| Crystal | Space group | Case | Functional | Result |
|---|---|---|---|---|
| Rh | #225 | pair of substitutional titanium atoms on the Rh sublattice, separated by 4.67 Å, their lattice sites by 4.66 Å, 2 host atoms adjacent to both, 108-site supercell | r2SCAN | change in the relaxation volume on pairing -0.2 Å³; largest displacement of a host atom 0.03 Å; Bader charge of Ti 1.53 e; shortest Ti-Rh distance 2.67 Å; displacement of Ti off the lattice site 0.01 Å |
| Ru | #194 | interstitial-interstitial C–O complex, supercell: 96 sites, separation: 2.46 Å, shared host neighbors: 2, Ru neighbors: 6 for C, 4 for O | r2SCAN | change in the relaxation volume on pairing -0.3 Å³; largest displacement of a host atom 0.40 Å; Bader charge of C -0.82 e; shortest C-Ru distance 1.98 Å; Bader charge of O -0.95 e; shortest O-Ru distance 1.86 Å |
| Ir | Fm-3m | Ru-O pair (Ru on Ir's site and O off-centre on a vacant Ir site), 108-site supercell, 1.97 Å apart, on lattice sites 2.72 Å apart, sharing 2 host neighbours, O beside 2 Ir | r2SCAN | change in the relaxation volume on pairing -0.2 Å³; largest displacement of a host atom 0.08 Å; Bader charge of Ru 0.56 e; shortest Ru-Ir distance 2.64 Å; displacement of Ru off the lattice site 0.09 Å; Bader charge of O -0.80 e |
| Co | Fm-3m | N-N pair (interstitial N), 108-site supercell, 4.96 Å apart, sharing no host neighbours, each N beside 6 Co | r2SCAN | change in the relaxation volume on pairing -0.6 Å³; largest displacement of a host atom 0.12 Å; Bader charge of N -1.21 e; shortest N-Co distance 1.86 Å |